DFT results

| Compound | Space group | Theory | Calculated band gap [eV] |
|---|---|---|---|
| InIrHfMg | F-43m | HSE06 | 1.17 |